* tetragonal MgYSn<sub>2</sub> (P4/mmm), [001], [110] shear strain component = +0.75%: PET-OMat-S (machine-learned potential) (remark: without LO-TO splitting) maximum zone-center phonon frequency (no LO-TO splitting) 203 cm⁻¹
* trigonal BaMgHg<sub>2</sub>Al<sub>2</sub> (P-3m1), using the BaMgAu<sub>2</sub>Al<sub>2</sub> cell parameters: r2SCAN meta-GGA minimum optical phonon frequency ω<sub>min</sub> at the Γ point (imaginary modes negative) 48.00 cm⁻¹
* hexagonal InFeO3 (P63/mmc), at 12 GPa: HSE06 hybrid DFT (remark: not the ground state; doubtful) calculated electronic band gap 1.92 eV
* KPbIrH6 (P3m1): PET-OMAD-S (machine-learned potential) elastic stiffness constant C<sub>11</sub> 48.48 GPa, elastic stiffness constant C<sub>12</sub> 19.59 GPa, elastic stiffness constant C<sub>13</sub> -0.14 GPa, elastic stiffness constant C<sub>33</sub> 8.43 GPa, elastic stiffness constant C<sub>44</sub> -12.80 GPa
* orthorhombic TaIrCu (Cmcm): r2SCAN meta-GGA mean atomic volume 15.1 Å3/atom
* triclinic In<sub>2</sub>Ga<sub>4</sub>NP<sub>4</sub>As (P1): LDA (VWN) (remark: doubtful: it includes the strain energy of another functional's geometry) In<sub>6</sub>NP<sub>4</sub>As–Ga<sub>6</sub>NP<sub>4</sub>As mixing energy (R3 endmembers as reference) -5.907 meV atom⁻¹
* tetragonal ordered Sr<sub>0.5</sub>Ca<sub>0.5</sub>TiN<sub>2</sub> (P4mm): DFT-LDA (remark: doubtful: it includes the strain energy of another functional's geometry) ΔH<sub>f</sub> -1.75 eV per atom
* tetragonal ScW (P4/nmm), using the TiW cell parameters: r2SCAN meta-GGA nearest-neighbor distance averaged over all atoms 2.691 Å, average distance from the Sc site to its 14 nearest neighbors 3.001 Å
* MnFe2ZnN (P4/mmm), -1% biaxial strain in the (110) plane: r2SCAN+rVV10 mean atomic volume 11.2 Å3/atom
* tetragonal AlGaTe<sub>5</sub> (I-4): PBEsol+D3(BJ) (remark: doubtful) reciprocal of the direction-averaged inverse hole effective mass 0.458 m0
* tetragonal FeAgNi (I4mm): PBEsol+DMFT largest paramagnetic-state d-shell local moment at long times 2.441 μ_B, largest instantaneous d-shell magnetic moment 2.686 μ_B
* rhombohedral CoNi<sub>2</sub>Ag (R-3m): r2SCAN meta-GGA DOS near E<sub>F</sub> (about ±0.2 eV) 0.979 states/eV per atom, ⟨v<sub>F</sub>⟩ 3.709 10⁵ m/s, near-E<sub>F</sub> spin polarization -71.07 %, largest atomic spin magnetic moment 2.059 μ_B
* monoclinic ordered W<sub>0.75</sub>Mo<sub>0.25</sub>SO (Pm), -3% [100] uniaxial strain, lateral dimensions fixed: r2SCAN+D3(BJ) calculated smallest direct gap 1.348 eV
* Ga3Al2P2Sb3 (R3m), +1% biaxial strain in the (0001) plane: PET-OMAD-S (machine-learned potential) ΔE vs. the undeformed cell 1.968 meV atom⁻¹, average in-plane normal stress (+ tensile, − compressive) 1.258 GPa
* TaWNiCu (Pmmm): r2SCAN meta-GGA DOS near E<sub>F</sub> (about ±0.2 eV) 0.717 states/eV per atom, ⟨v<sub>F</sub>⟩ 3.970 10⁵ m/s
* orthorhombic Ba<sub>2</sub>CuPdGe<sub>6</sub> (Amm2): DFT (PBEsol) minimum optical phonon frequency ω<sub>min</sub> at the Γ point (imaginary modes negative) 79.23 cm⁻¹
* MgSr2Zn (P4/mmm): vdW-DF2 minimum optical phonon frequency ω<sub>min</sub> at the Γ point (imaginary modes negative) 68.56 cm⁻¹
* rhombohedral NiSnF<sub>6</sub> (R-3), at 2.5 gigapascals: MS-PBEl largest atomic spin magnetic moment 1.777 μ_B
* CdZn5S4Se2 (P3m1), +2.25% shear strain between [0001] and [11-20]: r2SCAN meta-GGA minimum optical phonon frequency ω<sub>min</sub> at the Γ point (imaginary modes negative) 31.14 cm⁻¹, mean electronic dielectric constant ε<sub>∞</sub> 5.769, n<sub>∞</sub> (orientational average) 2.402
* rhombohedral ordered AgGa<sub>1.5</sub>Al<sub>1.5</sub> (R32): OFR2 (remark: doubtful: it includes the strain energy of another functional's geometry) ΔH<sub>f</sub> 0.10 eV per atom
* rhombohedral IrPd (R-3m): DFT (PBEsol) DOS near E<sub>F</sub> (about ±0.2 eV) 1.319 states/eV per atom, ⟨v<sub>F</sub>⟩ 4.488 10⁵ m/s, unscreened plasma energy averaged over polarisation directions 7.931 eV, intraband plasma frequency ω<sub>p</sub> (E ∥ ab) 7.818 eV, ħω_p,c 8.151 eV, ⟨ρλ⟩ (orientational average) 4.562 10⁻¹⁶ Ω m²
* Y3Ni2Cu (P4/mmm): DFT (PBEsol) (remark: without LO-TO splitting) maximum zone-center phonon frequency (no LO-TO splitting) 178 cm⁻¹
* tetragonal MgAl<sub>2</sub>Se<sub>4</sub> (I-42m): HLE16 conduction-band effective mass 0.30 m0
* Ga4P3As (P3m1), -1% biaxial strain in the (11-20) plane: r2SCAN meta-GGA calculated smallest direct gap 1.299 eV